Simulation summary

BeZnSi2Sb2P2 in C2 was studied in HSE06, where its cell volume per atom equals 21.6 Å3/atom.
Within LDA, SnSTe in C2/m is found to have a cell volume per atom of 26.9 Å3/atom.